DFT results

[rev-vdW-DF2] triclinic WOSCl6 (space group No. 1): E_f = -1.0 eV per atom
[DFT (r2SCAN)] tetragonal SrPt3P (space group No. 107): theoretical density = 12.78 g/cm^3, cohesive energy = 5.34 eV per atom, total density of states (TDOS) at E_F = 0.809 per eV per atom